According to r2SCAN+rVV10, CHF3 adsorbed on hydroxylated monoclinic HfO2(-111), with 2.3 terminal OH, 2.3 bridging OH and 2.3 H2O per nm² (coverage 0.76 per nm², intact) (remark: not checked against measurements) has a binding energy to the surface (negative if bound) of -0.60 eV.